{"compound": "CuCrGeS4", "space_group": "Imma", "method": "DFT-r2SCAN", "field gradient Vzz (Cu) [×10²¹ V/m²]": -1.00, "field gradient's asymmetry (Cu)": 0.80, "quadrupole coupling size (Cu) [MHz]": 5.31, "highest NQR line (Cu) [MHz]": 2.92, "field gradient Vzz (Cr) [×10²¹ V/m²]": -0.68, "field gradient's asymmetry (Cr)": 0.26}